First-principles data

We ran rVV10 on C₈H₉NSe in P-1 (remark: without LO-TO splitting) and found that its top optical phonon is 3101 cm⁻¹.
When Sn₃ZrS₃Se₅ in Cm is calculated with MACE-MPA-0+D3(BJ) (machine-learned potential) (remark: without LO-TO splitting), the top optical phonon is 304 cm⁻¹.
We ran SevenNet-0 (machine-learned potential) on Sr₃ZnBi₂O₉ in P-3m1 (remark: without LO-TO splitting) and found that its top optical phonon is 667 cm⁻¹.
When Y₅As₄Te in Immm is calculated with PET-OMat-S (machine-learned potential) (remark: without LO-TO splitting), the top optical phonon is 213 cm⁻¹.
We ran PET-OMat-S (machine-learned potential) on PrBiSe3 in Cmcm (remark: without LO-TO splitting) and found that its top optical phonon is 179 cm⁻¹.
When In₄BPAs₄ in Imm2 is calculated with GFN1-xTB (tight binding) (remark: without LO-TO splitting), the top optical phonon is 502 cm⁻¹.
We ran MACE-MPA-0 (machine-learned potential) on CaMnF₆ in P312 (remark: without LO-TO splitting) and found that its top optical phonon is 536 cm⁻¹.
When ZrNbV₄ in Cm is calculated with PET-OMAD-S (machine-learned potential) (remark: without LO-TO splitting), the top optical phonon is 321 cm⁻¹.
We ran DFT-PBEsol on Hf₅C₄N in R-3m (remark: without LO-TO splitting) and found that its top optical phonon is 685 cm⁻¹.
When CoNiCu₃ in Imm2 is calculated with PET-OMat-S (machine-learned potential) (remark: without LO-TO splitting), the top optical phonon is 263 cm⁻¹.
When SrMoNO2 in P4/mmm is calculated with PET-OMAD-S (machine-learned potential) (remark: without LO-TO splitting), the top optical phonon is 623 cm⁻¹.
We ran PET-OMat-S (machine-learned potential) on Sc2CrAu9 in P4/mmm (remark: without LO-TO splitting) and found that its top optical phonon is 193 cm⁻¹.
When Sr2BiAsO2Te3 in Cm is calculated with SevenNet-l3i5 (machine-learned potential) (remark: without LO-TO splitting), the top optical phonon is 628 cm⁻¹.
We ran DFT (r2SCAN) on VFeCoPt in Pmmm (remark: doubtful; without LO-TO splitting) and found that its top optical phonon is 245 cm⁻¹.
We ran PET-OMAD-S (machine-learned potential) on Sc₂TeN in P4/mmm (remark: without LO-TO splitting) and found that its top optical phonon is 406 cm⁻¹.
We ran DFT (r2SCAN) on B2 HfRu in Pm-3m (under uniaxial strain of -1.5% in the [111] direction) (remark: without LO-TO splitting) and found that its top optical phonon is 180 cm⁻¹.
We ran DFT-PBEsol on TaW₅ in C2/m (remark: without LO-TO splitting) and found that its top optical phonon is 218 cm⁻¹.
When LiNiGa₆ in P4/mmm is calculated with DFT (r2SCAN) (remark: without LO-TO splitting), the top optical phonon is 262 cm⁻¹.
We ran DFT-PBEsol on ordered Cd₀.₂Mg₀.₈Se₀.₂Te₀.₈ in Imm2 (remark: without LO-TO splitting) and found that its top optical phonon is 279 cm⁻¹.
We ran DFT (LDA) on MgCdS2 in P3m1 (remark: without LO-TO splitting) and found that its top optical phonon is 348 cm⁻¹.
When In3Al2Sb4As in Imm2 is calculated with PET-OMat-S (machine-learned potential) (remark: without LO-TO splitting), the top optical phonon is 309 cm⁻¹.
When ScHf₂N₃ in P-3m1 is calculated with PET-OMAD-S (machine-learned potential) (remark: without LO-TO splitting), the top optical phonon is 559 cm⁻¹.
We ran DFT-PBEsol on Mg₂PbF₆ in P-31m (remark: without LO-TO splitting) and found that its top optical phonon is 454 cm⁻¹.
When Cu₃Fe₂Co in Pm is calculated with PET-OMat-S (machine-learned potential) (remark: without LO-TO splitting), the top optical phonon is 270 cm⁻¹.